Compound & Symmetry & Case & Theory & Result \\
\hline
Co4Sc3GaCr4O16 & P2 & - & HSE & calculated minimum direct energy gap 3.95 eV; calculated E_g^SOC 3.92 eV \\
Al₂In₂Zn₃CdAs₄S₄ & P1, no. 1 & - & r²SCAN & formation energy from the elements -0.69 eV/atom \\
CoTiGe & P6̄2m, no. 189 & - & r²SCAN & average volume per atom 13.7 Å^3/atom \\
Hf4WC5 & P63/mmc & (10-10) surface & r²SCAN & work function Φ 4.01 eV \\
Ta₃Si₂ (101) surface & I4̄2m, no. 121 & - & r²SCAN & E_surf 2.34 J m⁻² \\
Bi₅As₁₁O₂₃ & P1, no. 1 & - & r2SCAN+rVV10 & calculated bandgap 2.67 eV \\
HfLu₂S₅ & C2/m, no. 12 & - & r2SCAN+D4 & density 5.95 g/cm3; energy relative to competing phases 31 meV/atom \\
Hf₃CO (0001) surface & R3m, no. 160 & - & r²SCAN & E_surf 1.47 J m⁻² \\
AgAcO₂ & R3̄m, no. 166 & - & r²SCAN & calculated bandgap 2.90 eV \\
Sc₂Pr₂SrO₇ & P2₁, no. 4 & - & r2SCAN+rVV10 & formation energy from the elements -3.69 eV/atom \\
CsAl3Sb2Te2 & I-4m2 & - & HSE06+D3 & calculated minimum direct energy gap 1.82 eV; calculated E_g^SOC 1.57 eV; density 4.69 g/cm3; energy relative to competing phases 24 meV/atom \\
GaInCs₂F₆ & Fm3̄m, no. 225 & - & r2SCAN+rVV10 & average volume per atom 18.5 Å^3/atom \\